Simulation summary

Crystal  Space group  Case  Functional  Remark  PL FWHM (0 K, hole capture, initial charge -2) [eV]
monoclinic HfO2  P21/c  interstitial H next to interstitial H, net spin 1 μB at charge -1 and 0 μB at charge -2, in a metastable form at charge -2  HISS  one charge is never the lowest (negative U); the pair isn't bound at some charges; one vibration describes it poorly; the host also self-traps holes; such values missed their lab check  0.49